Computed values

Q: What does r2SCAN meta-GGA give for Pt1 Si64 (space group No. 166)?
A: The electron DOS mass m<sub>de</sub> is 1.6 m0, the CB effective density of states at 300 K is 5.1e+19 cm^-3, the energy separation to the next conduction band is 0.00 eV, the m<sub>h</sub> is 0.34 m0, the m*<sub>DOS</sub>,h is 1.3 m0 and the effective density of states in the valence band at 300 K is 3.6e+19 cm^-3.

Task: estimate the r2SCAN+rVV10 result for Ac1 Pm2 Te6 Tl3 (space group No. 12).
Answer: electron DOS mass m<sub>de</sub> 1.6 m0, CB effective density of states at 300 K 4.9e+19 cm^-3, energy separation to the next conduction band 0.14 eV, m<sub>h</sub> 0.25 m0, m*<sub>DOS</sub>,h 0.24 m0 and effective density of states in the valence band at 300 K 2.9e+18 cm^-3

Task: estimate the r2SCAN meta-GGA result for Ca2 Ir1 O6 Zn1 (space group No. 12).
Answer: electron DOS mass m<sub>de</sub> 4.4 m0, CB effective density of states at 300 K 2.3e+20 cm^-3, energy separation to the next conduction band of the same spin 0.08 eV, m<sub>h</sub> 1.6 m0, m*<sub>DOS</sub>,h 1.6 m0 and effective density of states in the valence band at 300 K 4.9e+19 cm^-3

Q: What does r2SCAN+rVV10 give for KNpGeBr6 (space group P-31c)?
A: The electron DOS mass m<sub>de</sub> is 18 m0, the CB effective density of states at 300 K is 1.9e+21 cm^-3, the energy separation to the next conduction band of the same spin is 0.00 eV, the exchange splitting between the conduction band minima of the two spin channels is 0.75 eV, the m*<sub>DOS</sub>,h is 19 m0 and the effective density of states in the valence band at 300 K is 2e+21 cm^-3.

Task: estimate the r2SCAN+rVV10 result for C<sub>22</sub>H<sub>20</sub>N<sub>2</sub>O<sub>8</sub> (space group No. 2).
Answer: electron DOS mass m<sub>de</sub> 4.9 m0, CB effective density of states at 300 K 2.8e+20 cm^-3, energy separation to the next conduction band 0.01 eV, m<sub>h</sub> 8.8 m0, m*<sub>DOS</sub>,h 12 m0 and effective density of states in the valence band at 300 K 1.1e+21 cm^-3

Q: What does r2SCAN+U give for Li2Mn3CrO8 (space group C2/m)?
A: The electron DOS mass m<sub>de</sub> is 0.58 m0, the CB effective density of states at 300 K is 1.1e+19 cm^-3, the energy separation to the next conduction band of the same spin is 0.34 eV, the exchange splitting between the conduction band minima of the two spin channels is 0.75 eV, the m<sub>h</sub> is 2.3 m0 and the m*<sub>DOS</sub>,h is 2.2 m0.

Q: What does r2SCAN meta-GGA give for B2 O6 Sn1 Zn1 (space group No. 148)?
A: The electron DOS mass m<sub>de</sub> is 0.56 m0, the CB effective density of states at 300 K is 1.1e+19 cm^-3, the energy separation to the next conduction band is 3.16 eV, the m<sub>h</sub> is 1.8 m0, the m*<sub>DOS</sub>,h is 6.6 m0 and the effective density of states in the valence band at 300 K is 4.2e+20 cm^-3.

Task: estimate the r2SCAN meta-GGA result for F6 Ge1 Hg1 (space group No. 148).
Answer: electron DOS mass m<sub>de</sub> 0.57 m0, CB effective density of states at 300 K 1.1e+19 cm^-3, m<sub>h</sub> 5.6 m0, m*<sub>DOS</sub>,h 14 m0, effective density of states in the valence band at 300 K 1.3e+21 cm^-3 and energy offset between the first and second valence bands 0.00 eV